An interstitial Fe atom in gallium(III) arsenide (charge +1, spin 3/2, about C3v symmetry, nucleus: As with 4 Ga at 2.39 to 2.46 Å, 5.01 Å from the atom with the most spin) was studied in PBEsol on HSE06 geometries, where its arsenic-75 quadrupolar coupling constant C_Q equals 38.6 MHz and its N↑ − N↓ in the atom's Voronoi cell equals 0.015 electrons.
An ordered monolayer of the alkyne C20H38 (R-C≡CH → RCC* + ½ H2, R = octadecyl) on bare Pt(111) was studied in r²SCAN+rVV10 on rev-vdW-DF2 geometries (remark: this kind of calculation missed its lab check; at one density or more, includes a rearrangement of the surface), where its grafting density giving the lowest per-molecule energy (of 3.75, 4.28 and 5) equals 3.75 molecules/nm².
Within r2SCAN meta-GGA, the B–Si complex (B_Si–Si_Hf) in hafnium orthosilicate in I41/amd (charge -1, Cs symmetry, atom: the defect's B, with 4 O as neighbours) is found to have a largest eigenvalue of the on-site force-constant matrix (all other atoms held fixed) of 31.4 eV/Å², an on-site force constant along the intermediate principal axis (all other atoms fixed) of 29.4 eV/Å² and a smallest eigenvalue of the on-site force-constant matrix with all other atoms held fixed of 16.6 eV/Å².
Within ωB97M-V/SMD//B3LYP-D4, the Si(NH2)2(OH)-N(SiH3)2 + NH4⁺/HF2⁻ reaction in water (Si–N cleavage, silicon nitride cluster model) (explicit solvation by 3 extra waters, 1 molar etchant in preassociated form, associative channel) (remark: this method missed its lab check) is found to have a free energy of the pre-reaction complex with respect to the isolated reactants at 25 °C of 7.8 kJ/mol, a ΔG_TS1 relative to the sum of the isolated reactants (Si–F bond making, T = 25 °C) of 32.1 kJ/mol, a ΔG of the first intermediate (adduct) vs. separated reactants at 25 °C of -24.2 kJ/mol, a ΔG(separated reactants → TS2) at 25 °C with 2 H transfers in TS2 of 24.5 kJ/mol, a free energy of intermediate 2 (an adduct) with respect to the isolated reactants at 25 °C of -21.1 kJ/mol and a relative Gibbs energy of the third transition state (Si-F bond formation, 25 °C, separated reactants = 0) of 17.8 kJ/mol.
the reaction SiF2* → SiF* + F* on Ir(100) was studied in harmonic transition-state theory on RPBE//rev-vdW-DF2, where its decadic logarithm of the forward rate coefficient in s⁻¹ at 200 °C equals 2.3, its decadic logarithm of the forward rate coefficient in s⁻¹ at 300 °C equals 4.1, its decadic logarithm of the forward rate coefficient in s⁻¹ at 400 °C equals 5.4, its log10 k_b (s⁻¹ per site, unit coverages) at 300 °C equals 7.9 and its log10 of the reactive sticking probability at 300 °C equals 0.0.
Within HSE06 hybrid DFT, Ni on Ga's site in GaAlSb2 in P-4m2 (an ordered alloy) (remark: may be too deep; a charge may not be stable; this method missed its lab check on levels) is found to have an emission FWHM at 300 K for hole capture in charge state -2 of 0.17 eV.
Within DD-RSH-CAM, substitutional Er on the Al site in rhombohedral aluminum trifluoride is found to have a full width at half maximum of the emission band at 300 K for electron capture at charge +1 of 1.06 eV.
A C atom (in C2H3O2, which has no bond to the surface; bonded to 3 H and C) of reacted acetic acid (split into C2H3O2 (with no bond to the surface) and H (on N)) on NH2/NH3-terminated GaN(0001) (3:1, one adsorbate on each top Ga atom) (adsorbate coverage of 0.95 per nm²) was studied in r²SCAN on r²SCAN+rVV10 geometries (remark: the slab has an unscreened polarization field; other products may be lower), where its ground-state q_Bader(C) equals 0.02 e, its QTAIM charge of C in the presence of the core hole, including the hole's charge equals -1.07 e and its adsorbate's uptake of Bader electrons in response to core ionisation (overstates the charge transfer) equals 0.09.
Within r2SCAN meta-GGA, the C–Ca complex (C_Al–Ca_Al) in alpha-aluminium oxide (most stable geometry for each charge state) (remark: not checked against measurements) is found to have an ε(-1/-2) − E_v of 4.49 eV, a d(E_T − E_V)/dp, -1/-2 level of 14 meV/GPa and a pressure coefficient of the (-1/-2) transition level relative to the conduction band, as depth below the CBM of 36 meV/GPa.
Bi on Be's site in wurtzite BeO in P63mc was studied in HSE06 hybrid DFT, where its shortest Bi–O separation, defect charge -3 equals 2.14 angstrom, its displacement of Bi from the lattice site in charge state -3 equals 0.31 angstrom, its shortest Bi–O separation, defect charge -5 equals 2.51 angstrom and its displacement of Bi from the lattice site in charge state -5 equals 0.05 angstrom.
Within rev-vdW-DF2, the reaction Al(acac)* → Al* + acac* on Al/Cu-terminated η2-CuAl(001) (axes b < c < a) (acac: acetylacetonate) (remark: DFT didn't follow the whole path) is found to have a d(Al–O) at the transition state for the bond being cleaved of 1.79 angstrom, an imaginary frequency of the transition state (magnitude, rigid slab) of 66 cm^-1 and a ZPVE correction to the forward barrier height of 0.00 eV.
Within optB88-vdW//rev-vdW-DF2, the reaction MoH2(EtCp)2* + O* → MoH2(cyclo[C(CHCH3)CHCHCHCH])(EtCp)* + OH* on Mo(110) precovered with 9.1 O per nm² (1.75 nm² cell) (remark: the same calculation in rev-vdW-DF2 missed its lab check on clean surfaces' barriers; the clean surface's cell may differ in width) is found to have a ΔE_a,app (covered − clean), with gas-phase reference states of 1.61 eV.